| formula | space group | theory | avg. Im ε$_{inter}$ for λ from 800 to 2500 nm |
|---|---|---|---|
| YSc$_2$Au$_4$Si$_4$ | Immm, #71 | r2SCAN meta-GGA | 23 |
| Ti3PdN | Imma | r2SCAN meta-GGA | 34 |